DFT results

Formula; Space group; Method; net spin moment [μB per atom]
Se₄Te₂VW₂; P3m1; HSE06; 0.11